* w-BN in P63mc, No. 186, -1.5% uniaxial strain along [11-20]: GGA-PBEsol ΔE vs. the undeformed cell 4.073 meV atom⁻¹, uniaxial tensile stress (negative in compression) -14.53 GPa
* RbNbSe3 in Cmc21, No. 36, +2% biaxial strain in the (001) plane: SevenNet-l3i5 (machine-learned potential) ΔE vs. the undeformed cell 1.655 meV atom⁻¹, mean in-plane normal stress in the tension-positive convention 0.424 GPa